* NbMoS4 (P-6m2), [11-20] axis strained uniaxially by -0.5%: GFN1-xTB (tight binding) density of states within about 0.2 eV of the Fermi energy 0.740 states/eV per atom, strain energy 0.118 meV/atom, uniaxial stress (tension positive) -0.583 GPa
* Sr2ZrRuO6 (I4/m): DFT-PBEsol density of states within about 0.2 eV of the Fermi energy 0.260 states/eV per atom, DOS spin polarization near EF -90.79 %, maximum atom-resolved spin moment 1.388 Bohr magnetons
* Pt2Ru2GeSi3 (Pm), (001) biaxial strain, ε = +3%: DFT-PBEsol (remark: doubtful) density of states within about 0.2 eV of the Fermi energy 0.196 states/eV per atom
* Fe7Pt (Im-3m): LAK density of states within about 0.2 eV of the Fermi energy 0.529 states/eV per atom, DOS spin polarization near EF -55.59 %, maximum atom-resolved spin moment 3.048 Bohr magnetons
* Au2CuInSn (P3m1): DFT-PBE density of states within about 0.2 eV of the Fermi energy 0.344 states/eV per atom
* NbWTe4, 2D form, uniaxially strained by +1% along a shortest lattice vector: DFT (LDA) (remark: doubtful: the average over energy may be far from the value at the Fermi level itself, and can even change the other way) density of states within about 0.2 eV of the Fermi energy 0.678 states/eV per atom
* AuSbO2 (R-3m), lattice fixed to that of AuAlO2: PBE+U density of states within about 0.2 eV of the Fermi energy 0.446 states/eV per atom, average Fermi velocity 4.653 10⁵ m/s
* CoPt (P-6m2), lattice fixed to that of CoCu: WC density of states within about 0.2 eV of the Fermi energy 0.848 states/eV per atom, average Fermi velocity 4.500 10⁵ m/s, DOS spin polarization near EF -60.59 %, maximum atom-resolved spin moment 1.746 Bohr magnetons; vs experiment: unstrained CoPt (CuAuI type, P4/mmm): ordered moment = 1.6 μB (for Co, ordered)
* Au3Cd2 (C2/m): DFT-PBEsol density of states within about 0.2 eV of the Fermi energy 0.268 states/eV per atom
* L11 PdPt (R-3m): DFT (LDA) density of states within about 0.2 eV of the Fermi energy 1.833 states/eV per atom, average Fermi velocity 3.527 10⁵ m/s
* vacancy-ordered double perovskite Rb2WCl6: DFT-PBEsol density of states within about 0.2 eV of the Fermi energy 1.137 states/eV per atom
* L12 AlFe3: DFT (r2SCAN) density of states within about 0.2 eV of the Fermi energy 0.387 states/eV per atom, average Fermi velocity 3.645 10⁵ m/s, DOS spin polarization near EF -43.33 %, maximum atom-resolved spin moment 2.535 Bohr magnetons; vs experiment: AlFe3 (ordered bcc, Fm-3m): ordered moment = 2.14 μB (for Fe, Fe site with eight Fe neighbours)